Computed values

[HSE06 hybrid DFT] Mg4SnSiO8 (space group C2/m), neutral Si interstitial, 28-atom cell: greatest distance moved by any host atom = 2.229 angstrom
[HSE06 hybrid DFT] CaF2 (space group Pnma), neutral F interstitial, 48-atom cell: greatest distance moved by any host atom = 0.925 angstrom
[r²SCAN+rVV10] CaGe2P2 (space group R-3m, #166), Ge(i)×, 35 atoms per supercell: greatest distance moved by any host atom = 1.357 angstrom
[HSE06 hybrid DFT] Cs2SrSn2Se4 (space group C2/m, #12), V(Se)× (7-fold site), 27 atoms per supercell: greatest distance moved by any host atom = 0.348 angstrom
[r2SCAN meta-GGA] ordered In0.25Al0.75P (space group R3m, #160), Li(i)×, 32 atoms per supercell: greatest distance moved by any host atom = 0.086 angstrom
[r2SCAN meta-GGA] BaRh6Ge4 (space group P-6m2, #187), B(i)×, 33 atoms per supercell: greatest distance moved by any host atom = 0.379 angstrom
[r2SCAN meta-GGA] Ba3Ti2MnO9 (space group P-3m1), neutral Li interstitial, 45-atom cell: greatest distance moved by any host atom = 0.328 angstrom
[r2SCAN meta-GGA] Sr2IrCu3Ga4 (space group P-4m2, #115), Ga(i)×, 30 atoms per supercell: greatest distance moved by any host atom = 1.188 angstrom
[r2SCAN meta-GGA] Pt3Cu2Al3 (space group P4mm), neutral H interstitial, 32-atom cell: greatest distance moved by any host atom = 0.115 angstrom
[r2SCAN meta-GGA] CaMgCu2P2 (space group P-3m1), neutral Ca interstitial, 24-atom cell: greatest distance moved by any host atom = 3.054 angstrom
[HSE06 hybrid DFT] Ga4PAs2Sb (space group P-42m, #111), O(i)×, 32 atoms per supercell: greatest distance moved by any host atom = 0.533 angstrom
[r²SCAN+rVV10] molybdenum nitride trichloride (space group P-1, #2), V(N)× (site 2 of 2), 40 atoms per supercell: greatest distance moved by any host atom = 0.933 angstrom
[r2SCAN meta-GGA] PtAu2Cu4 (space group I4/mmm, #139), Cu(i)×, 28 atoms per supercell: greatest distance moved by any host atom = 0.020 angstrom
[r2SCAN meta-GGA] Pt2Pd3Cu (space group P4/mmm, #123), N(i)×, 54 atoms per supercell: greatest distance moved by any host atom = 0.233 angstrom
[r2SCAN meta-GGA] Sc2Cu2Bi (space group P4/mbm, #127), V(Cu)×, 30 atoms per supercell: greatest distance moved by any host atom = 0.088 angstrom
[r²SCAN+D3(BJ)] Hf2Pt2Se5Te3 (space group Pm, #6), F(i)×, 24 atoms per supercell: greatest distance moved by any host atom = 1.345 angstrom
[r2SCAN meta-GGA] V3P (space group I-4, #82), C(i)×, 32 atoms per supercell: greatest distance moved by any host atom = 0.221 angstrom
[r2SCAN meta-GGA] Si3C (space group Cmcm, #63), V(Si)× (next to 2 C), 32 atoms per supercell: greatest distance moved by any host atom = 0.427 angstrom
[r2SCAN meta-GGA] BaSrAl4O8 (space group P-31m, #162), Al(i)×, 42 atoms per supercell: greatest distance moved by any host atom = 0.341 angstrom
[r2SCAN meta-GGA] rock-salt indium arsenide (space group Fm-3m, #225), Au(i)×, 32 atoms per supercell: greatest distance moved by any host atom = 0.334 angstrom
[r2SCAN meta-GGA] AuAgF6 (space group P312, #149), Cu(i)×, 24 atoms per supercell: greatest distance moved by any host atom = 1.384 angstrom
[r2SCAN meta-GGA] ZrFe12 (space group Immm), neutral N interstitial, 26-atom cell: greatest distance moved by any host atom = 0.104 angstrom
[r2SCAN meta-GGA] La7Bi2SbN2 (space group I4/mmm, #139), V(La)× (site 1 of 3), 24 atoms per supercell: greatest distance moved by any host atom = 0.216 angstrom
[r2SCAN meta-GGA] Hf2V2C3N (space group Pmmm, #47), H(i)×, 32 atoms per supercell: greatest distance moved by any host atom = 0.362 angstrom